| crystal | space group | case | method | remark | result |
|---|---|---|---|---|---|
| the gas-phase ion-pair formation e⁻ + GeMe3(OPh) → GeMe3⁺ + OPh⁻ + e⁻ | - | - | B2GP-PLYP-D3(BJ)//ωB97X-D3(BJ) | not checked against measurements | thermochemical onset at 0 K 7.47 eV |
| Mn-doped stepped Mo(321) (one dopant atom on the Mo site 0.7 Å below the surface) | - | - | r2SCAN+rVV10 on rescaled rev-vdW-DF2 geometries | the same calculation in rev-vdW-DF2 missed its lab check on pure metals; reference state: its moment differs between functionals, so its structure may too | ΔE_seg (this site minus the equivalent site at 4.0 Å depth) -0.53 eV |
| wz-ZnO with a cation-site Be concentration of 41.7% | - | cell and ions relaxed to zero stress, single Zn₂₈Be₂₀O₄₈ SQS cell | r2SCAN meta-GGA | not checked against measurements | cell length a 3.006 Å; lattice constant c 4.870 Å |
| In₂S₃ monolayer (α-In₂Se₃ prototype) | - | in a form with sixfold metals and the middle anion moved towards a lower metal, on its own relaxed lattice | GGA-PBEsol | not checked against measurements | energy relative to the polar phase -52.78 meV per 5-atom cell |
| bare Ru(0001) | - | surface Ru atom (bonded to 9 Ru, and to O of the adsorbate; level with the adsorbate-free surface's top heavy atom) beside intact adsorbed tBuCOOH, coverage 0.99 per nm² | RPBE ΔSCF on r2SCAN+rVV10 geometries | its lab check passed, but had no case like this | ruthenium 3d5/2 electron binding energy below the Fermi level after calibration against a single experimental peak 279.87 eV; Ru 3d5/2 BE shift from the substrate signal -0.13 eV |
| gaseous Mo(iPr)F5⁻ | - | doublet, anion of: pentafluoro(isopropyl)molybdenum | ωB97X-D3(BJ) | - | maximum F-Mo-F angle 174 deg |
| polar o-phase of HfO₂ (Pca2₁) | - | (001) film, +2% biaxial strain, single domain, axis 1 = long axis, axis 3 ∥ P (fluorite reference) | r2SCAN meta-GGA | not checked against measurements | stiffness coefficient C44 91 GPa; stiffness coefficient C55 69 GPa; stiffness coefficient C66 111 GPa |
| threefold-coordinated Si with back bonds to one Ge, one O and one Si near the interface of HfO₂/SiO₂ on Si-strained Si₀.₅Ge₀.₅(001) | - | Si₀.₅Ge₀.₅ side of interface 4, the lower (001) face of Si₀.₅Ge₀.₅ against SiO₂, 0.4 Å in | TASK | one site in one model; one charge is only metastable; the same calculation in HSE06 failed its lab check on Si and SiC | defect transition level (+1/0) above EV of Si₀.₅Ge₀.₅ -0.56 eV |
| H interstitial near the m-HfO₂(001)/a-SiO₂ interface | - | site in a-SiO₂ at 4.4 Å from interface no. 2, bound to 1 O in the +1 state and to 1 Si in the -1 state | TASK | one site in one model; its depth differs with its charge; the same calculation in HSE06 missed its lab check | defect effective U parameter centered on charge state 0 -2.52 eV |
| the reaction AlH(CH3)2* → Al(CH3)2* + H* on Al/Ni-terminated NiAl(110) precovered with 8.5 CO per nm² | - | 0.94 nm² cell | harmonic transition-state theory on RPBE//rev-vdW-DF2 | the reactant is unbound in this method, so this means little | log10 of the forward rate coefficient in s⁻¹ at 200 °C 9.8; log10 of the forward rate coefficient in s⁻¹ at 300 °C 10.3; log10 of the forward rate coefficient in s⁻¹ at 400 °C 10.6 |
| amorphous HfO2 on amorphous InGaZnO4 | - | Hf atom (bonded to 5 O at 1.96 to 2.12 Å; 2.9 Å from the defect's centre; 2.2 Å into the amorphous HfO2 from the interface) at an O vacancy with added H (charge +3; 0.2 Å into the amorphous InGaZnO4 from the interface) in a stack | PBEsol ΔSCF on HSE06 geometries | atoms' shifts narrowly missed their lab check; one small model of the interface; includes a wider rearrangement of the stack; atoms move off their sites; the passivant doesn't stay bonded at the defect; the frozen core made Hf's shifts 21% too large in test molecules | ΔEB(Hf 4f) relative to the same atom in the defect-free system 0.18 eV; Hf 4f chemical shift due to initial-state effects, relative to the same atom in the defect-free system 0.08 eV; Hf 4f ΔBE, final-state part (with defect minus without, same atom) 0.10 eV |
| Pt | Fm-3m, cubic | (111)[-1-12] shear loading, all other σij = 0 | r2SCAN meta-GGA | a lower, probably false magnetic state was set aside; sensitive to the electronic smearing; past the first instability in r2SCAN | true shear stress at a shear strain of 7% 3.06 GPa; true shear stress at a shear strain of 10.5% 3.68 GPa; true shear stress at a shear strain of 12.2% 3.91 GPa; true shear stress at a shear strain of 14% 4.05 GPa; true shear stress at a shear strain of 15.8% 4.01 GPa; true shear stress at a shear strain of 17.5% 3.82 GPa |